Simulation summary

When the neutral V_Ni defect in InNi2Sc2 [P4/mbm] (30 atoms per supercell) is calculated with MS2 (remark: doubtful: the average over energy may be far from the value at the Fermi level itself, and can even change the other way), the density of electronic states g(E) within roughly 0.4 eV on either side of the Fermi level is 0.693 states/eV per atom. We ran r²SCAN+SOC on Ga4In2PSb5 [Pm] and found that its density of electronic states g(E) within roughly 0.4 eV on either side of the Fermi level is 0.055 states/eV per atom. We ran GGA-PBEsol on the P_S defect (next to 3 Ta) in WTaS4 [P-6m2] (site fraction 1/16) and found that its density of electronic states g(E) within roughly 0.4 eV on either side of the Fermi level is 0.345 states/eV per atom. We ran PBE+D3(BJ) on the neutral V_Cu defect (site 2 of 2) in Cu3Li [Fmmm] ((110)-oriented, in-plane biaxial strain of -0.5%, supercell size 32 atoms) and found that its density of electronic states g(E) within roughly 0.4 eV on either side of the Fermi level is 0.322 states/eV per atom. We ran PBE+D3(BJ) on the As_Te defect (site 1 of 4) in WSTe [P3m1] (site fraction 1/12) (remark: doubtful) and found that its density of electronic states g(E) within roughly 0.4 eV on either side of the Fermi level is 0.180 states/eV per atom. When Ta3ZrC4 [Pm-3m] is calculated with GGA-PBE, the density of electronic states g(E) within roughly 0.4 eV on either side of the Fermi level is 0.298 states/eV per atom. When the neutral V_Sn defect in SnIn2Ag4Sb [Pmm2] (32 atoms per supercell) is calculated with GGA-PBE, the density of electronic states g(E) within roughly 0.4 eV on either side of the Fermi level is 0.377 states/eV per atom. We ran GGA-PBEsol on Ag4BaSb2 [R-3m] and found that its density of electronic states g(E) within roughly 0.4 eV on either side of the Fermi level is 0.195 states/eV per atom. We ran r²SCAN on a neutral Mo vacancy (6-fold site) in Mo3B2 [P4/mbm] (30-atom cell) and found that its density of electronic states g(E) within roughly 0.4 eV on either side of the Fermi level is 0.474 states/eV per atom. We ran GGA-PBEsol on the neutral H_i defect in Si4CGe3 [Amm2] (32 atoms per supercell) and found that its density of electronic states g(E) within roughly 0.4 eV on either side of the Fermi level is 0.139 states/eV per atom. When the (100) surface plane of NiPdGe2 [Pmn2_1] (3.6 Å thick film) is calculated with GGA-PBEsol, the density of electronic states g(E) within roughly 0.4 eV on either side of the Fermi level is 0.621 states/eV per atom. When the neutral V_Hf defect (15-fold site) in Ga3Hf5 [P6_3/mcm] (32 atoms per supercell) is calculated with GGA-PBEsol (remark: doubtful: the average over energy may be far from the value at the Fermi level itself, and can even change the other way), the density of electronic states g(E) within roughly 0.4 eV on either side of the Fermi level is 0.750 states/eV per atom. When AlTa6SiC4 [P-6m2] is calculated with GGA-PBEsol, the density of electronic states g(E) within roughly 0.4 eV on either side of the Fermi level is 0.320 states/eV per atom. When the C_P defect in ordered InP0.5Sb0.5 [R3m] (25% C substitution) is calculated with GGA-PBE, the density of electronic states g(E) within roughly 0.4 eV on either side of the Fermi level is 0.173 states/eV per atom. When the Br_Te defect (3-fold site) in Bi2Al2Te3 [R-3m] (site fraction 1/12) is calculated with DFT-LDA, the density of electronic states g(E) within roughly 0.4 eV on either side of the Fermi level is 0.260 states/eV per atom. We ran GGA-PBEsol on MoWRe2Te8 [Pm] and found that its density of electronic states g(E) within roughly 0.4 eV on either side of the Fermi level is 0.407 states/eV per atom. When the neutral Si_Ge defect in ordered PtGe0.5Si0.5 [Pmc2_1] (32 atoms per supercell) is calculated with r²SCAN, the density of electronic states g(E) within roughly 0.4 eV on either side of the Fermi level is 0.249 states/eV per atom. When the As_S defect (next to 3 Mo) in MoTaS2Te2 [P3m1] (site fraction 1/8) is calculated with r²SCAN+rVV10 (remark: doubtful: the cell may not be fully relaxed), the density of electronic states g(E) within roughly 0.4 eV on either side of the Fermi level is 0.487 states/eV per atom. When Li substituting for Sn in SnC [Fm-3m] (1 in 16) is calculated with PBE+D3 (remark: doubtful), the density of electronic states g(E) within roughly 0.4 eV on either side of the Fermi level is 0.431 states/eV per atom. When a neutral N interstitial in In2GaTe3 [P-3m1] (24-atom cell) is calculated with GGA-PBE, the density of electronic states g(E) within roughly 0.4 eV on either side of the Fermi level is 0.423 states/eV per atom. We ran r²SCAN on the neutral Zr_Hf defect in ordered Hf0.5Zr0.5C [P4/mmm] (32 atoms per supercell) and found that its density of electronic states g(E) within roughly 0.4 eV on either side of the Fermi level is 0.128 states/eV per atom. When SrPd2Ge2 [Fmmm] is calculated with vdW-DF-cx, the density of electronic states g(E) within roughly 0.4 eV on either side of the Fermi level is 0.530 states/eV per atom. When W3Hf3C2N4 [P321] is calculated with optB86b-vdW, the density of electronic states g(E) within roughly 0.4 eV on either side of the Fermi level is 0.320 states/eV per atom. We ran DFT-LDA on the neutral V_Mg defect (site 5 of 7) in SnHfMg14 [Amm2] (32 atoms per supercell) and found that its density of electronic states g(E) within roughly 0.4 eV on either side of the Fermi level is 0.492 states/eV per atom. When RuZrTi2O8 [Immm] is calculated with r²SCAN, the density of electronic states g(E) within roughly 0.4 eV on either side of the Fermi level is 0.206 states/eV per atom, the electron spin polarization in an energy window around E_F is -96.30 % and the largest single-site spin moment (m_max) is 1.479 Bohr magnetons. When AgLi3 [Pm-3m] is calculated with GGA-PBEsol, the density of electronic states g(E) within roughly 0.4 eV on either side of the Fermi level is 0.372 states/eV per atom, the isotropically averaged Drude plasma energy is 6.214 eV and the product of resistivity and electron mean free path, averaged over directions is 10.92 10⁻¹⁶ Ω m². We ran GGA-PBEsol on the neutral Ca_i defect in PbCa6Sr [P4/mmm] (32 atoms per supercell) and found that its density of electronic states g(E) within roughly 0.4 eV on either side of the Fermi level is 0.938 states/eV per atom. We ran DFT-LDA on Sn3Ge4C3 [Cm] and found that its density of electronic states g(E) within roughly 0.4 eV on either side of the Fermi level is 0.154 states/eV per atom. When NiBe4Si [F-43m] is calculated with r²SCAN (remark: doubtful), the density of electronic states g(E) within roughly 0.4 eV on either side of the Fermi level is 0.237 states/eV per atom. When NbTa5N6 [P-62m] is calculated with GGA-PBEsol, the density of electronic states g(E) within roughly 0.4 eV on either side of the Fermi level is 0.123 states/eV per atom and the excess enthalpy over a mechanical mixture of P-62m TaN and P-62m NbN is -1.951 meV atom⁻¹. When the B_N defect in Nb3HfC2N2 [P-6m2] (site fraction 1/8) is calculated with r²SCAN, the density of electronic states g(E) within roughly 0.4 eV on either side of the Fermi level is 0.348 states/eV per atom. When a neutral H interstitial in Al2Ir [P4/mmm] (24-atom cell) is calculated with PW91, the density of electronic states g(E) within roughly 0.4 eV on either side of the Fermi level is 0.278 states/eV per atom.